* quasi-skutterudite Sn₁₃Ir₄Ca₃: r²SCAN (remark: metallic, and in good metals electrons carry most of the heat) B/G ratio 2.52, longitudinal wave velocity 3.89 km/s, transverse sound velocity 1.98 km/s, Debye velocity 2.22 km/s, Θ_D 232 K, minimum lattice contribution to the thermal conductivity 0.54 W/(m·K)